Simulation summary

## α-cristobalite SiO2(101) with 4.9 single silanols per nm², reaction O-SiHCl2* + O3 → O-SiCl2(OOOH)* (oxidant's insertion; following O-H* + SiHCl3 → O-SiHCl2* + HCl; the grafted Si is bonded to one O of the surface), 1.63 nm² cell
HSE06-D3(BJ)//r²SCAN+rVV10 results
remark: not checked against measurements
adsorption energy before reaction, E(adsorbed) − E(separated): -0.20 eV
E(product) − E(separated reactants): -3.54 eV
ΔE_rxn from the separated reactants to the product, at the most favourable site found: -3.81 eV

## H-covered Ge(001)-2×1, reaction Ga(CH3)3(g) + H* → Ga(CH3)2* + CH4(g) (exchange with a surface group; the two bonds swap partners) at a surface Ge atom, 2.56 nm² cell
ωB97M-V//r²SCAN+rVV10 with a CCSD(T) cluster correction results
remark: not checked against measurements
adsorption energy before reaction, E(adsorbed) − E(separated): -0.51 eV
net reaction energy including product desorption, from separated reactants to separated products: -1.15 eV
ΔE_rxn from the separated reactants to the adsorbed products, prior to desorption: -1.36 eV
product desorption energy: 0.21 eV